## 5-layer stack of WSe2 in AbA CaC AbA BaB AbA stacking, stacking sequence read from the bottom up, capital letters denote anions
HSE06-D3(BJ) on r²SCAN+rVV10 geometries results
remark: not checked against measurements
electrostatic potential offset between vacuum plateaus (top minus bottom): -0.9 mV
2D polarization P$_{z}$ (+z upward, normal to the layers): -0.008 pC/m

## bilayer of H-WSTe (Te-W-S from the bottom) on WSe2 midway between AbA BaB and AbA CbC stacking, sites labeled bottom to top, uppercase for anions and lowercase for cations, strained to the same lattice parameter
HSE06-D3(BJ) on r²SCAN+rVV10 geometries results
remark: not checked against measurements
electrostatic potential offset between vacuum plateaus (top minus bottom): -1443.4 mV

## a parallel bilayer of WS2 in AbA BcB stacking, under a vertical pressure of 0.5 GPa, sites lettered from the bottom, anions in capitals
HSE06-D3(BJ) on r²SCAN+rVV10 geometries results
remark: not checked against measurements
electrostatic potential offset between vacuum plateaus (top minus bottom): -55.3 mV

## 5-layer stack of BN in Ab Bc Ca Ab Ca stacking, stacking sequence read from the bottom up, capital letters denote anions
HSE06-D3(BJ) on r²SCAN+rVV10 geometries results
remark: not checked against measurements
electrostatic potential offset between vacuum plateaus (top minus bottom): 235.6 mV
2D polarization P$_{z}$ (+z upward, normal to the layers): 2.086 pC/m

## a parallel bilayer of MoS2 in AbA BcB stacking, under a vertical pressure of 1 GPa, sites lettered from the bottom, anions in capitals
optB86b-vdW results
remark: not checked against measurements
electrostatic potential offset between vacuum plateaus (top minus bottom): -74.3 mV
interlayer shear mode (SM) frequency for rigid layers: 25.9 cm⁻¹
layer-breathing phonon frequency with the layers treated as rigid: 43.2 cm⁻¹
splitting between the two highest valence bands at K: 81 meV
interlayer electrostatic potential difference (top minus bottom, averaged over each layer's atoms): -72.2 mV